Simulation summary

1. AgTiGe (space group P-62m), (10-10) surface, 5.8 Å film: PET-OMat-S (machine-learned potential) surface energy per unit area 1.3 J/m^2
2. (11-20)-oriented Sc2CSe surface (space group R3m), thickness t = 7.6 Å: DFT-PBE surface energy per unit area 0.7 J/m^2
3. (110)-oriented ordered TiSi0.5Ge0.5 surface (space group P2/m), thickness t = 9.1 Å: DFT (r2SCAN) (remark: doubtful: it includes the strain energy of another functional's geometry) surface energy per unit area 1.3 J/m^2
4. (111)-oriented Cs2GeCl6 surface (space group Fm-3m), thickness t = 11.8 Å: PW91 (remark: doubtful: it includes the strain energy of another functional's geometry) surface energy per unit area 0.0 J/m^2
5. löllingite (FeAs2), (100) slab, thickness t = 7.9 Å: DFT (r2SCAN) surface energy per unit area 2.3 J/m^2
6. (10-10)-oriented ZrSiC2 surface (space group P63mc), thickness t = 5.7 Å: DFT-PBE (remark: doubtful: it includes the strain energy of another functional's geometry) surface energy per unit area 1.3 J/m^2
7. pyrite-type MgTe2 (space group Pa-3), (111) surface, 4.1 Å film: CHGNet 0.3.0 (machine-learned potential) surface energy per unit area 0.3 J/m^2
8. Al4P3As (space group Cm), (010) surface, 7.8 Å film: rev-vdW-DF2 (remark: doubtful: it includes the strain energy of another functional's geometry) surface energy per unit area 1.0 J/m^2
9. (010)-oriented Al6P2As3Sb surface (space group Cm), thickness t = 6.1 Å: SCAN (remark: doubtful: it includes the strain energy of another functional's geometry) surface energy per unit area 0.9 J/m^2
10. (010)-oriented AlSc2Y2PN4 surface (space group Imm2), thickness t = 4.5 Å: PET-OMat-S (machine-learned potential) surface energy per unit area 0.9 J/m^2
11. (11-20)-oriented VInC2 surface (space group R3m), thickness t = 6.8 Å: DFT-PBEsol surface energy per unit area 1.7 J/m^2
12. (010)-oriented NiFe3 surface (space group Cmmm), thickness t = 3.9 Å: WC (remark: doubtful: it includes the strain energy of another functional's geometry) surface energy per unit area 2.6 J/m^2